When an F atom (bonded to W; one of 4 alike) of intact adsorbed WF6 on bare α-Al2O3 (0001) substrate (surface coverage 0.73 nm⁻²) is calculated with r²SCAN on r²SCAN+rVV10 geometries (remark: partly dissociated, with a bond stretched by over 18%; at best metastable, as a reacted form is lower; a bond of the surface opens), the Bader charge of F (ground state) is -0.58 e and the range of the initial-state F 1s shifts over the like atoms (highest less lowest) is 0.60 eV.